Computed values

DFT-PBE predicts that a sheet of O₂Ti (remark: doubtful: it includes the strain energy of another functional's geometry) has a formation energy per atom of -2.89 eV/atom.
PET-OMat-S (machine-learned potential) predicts that Si₄TaTi₂Zr (No. 65) has a formation energy per atom of -0.45 eV/atom.
PBE+U predicts that Sr4MnFeO6 (Cc) has a formation energy per atom of -2.59 eV/atom.
DFT-PBEsol predicts that Au4GaSn (R3) has a formation energy per atom of -0.06 eV/atom.
MACE-MPA-0 (machine-learned potential) predicts that PbS₄Sn₃ (No. 166) has a formation energy per atom of -0.44 eV/atom.
DFT-PBEsol gives BiF₆K₂Na (No. 123) a formation energy per atom of -2.56 eV/atom.
DFT-r2SCAN gives ordered Si₁.₅Ge₀.₅C (No. 8) a formation energy per atom of 0.16 eV/atom.
PET-OMAD-S (machine-learned potential) gives C₄HfWZr₂ (No. 8) a formation energy per atom of -0.76 eV/atom.
DFT (LDA) predicts that Co₃GeSi₂Ti₃ (No. 189) has a formation energy per atom of -0.81 eV/atom.
DFT-PBEsol predicts that Co₂IrPt (No. 12) has a formation energy per atom of 0.04 eV/atom.
DFT (LDA) gives CoCu₂ (No. 225) a formation energy per atom of 0.74 eV/atom.
LAK predicts that C₂WZr (No. 187) (remark: doubtful: it includes the strain energy of another functional's geometry) has a formation energy per atom of -0.06 eV/atom.
DFT-PBEsol gives AlGaInScSe₆ (No. 146) a formation energy per atom of -0.81 eV/atom.
DFT-PBE predicts that GaPd₂RhV₂ (No. 164) has a formation energy per atom of -0.29 eV/atom.
DFT-r2SCAN predicts that AsCl₂GeK (No. 187) (remark: doubtful: it includes the strain energy of another functional's geometry) has a formation energy per atom of -0.80 eV/atom.
PET-OMat-S (machine-learned potential) gives B2NAs (P-6m2) (remark: doubtful: it includes the strain energy of another functional's geometry) a formation energy per atom of 0.70 eV/atom.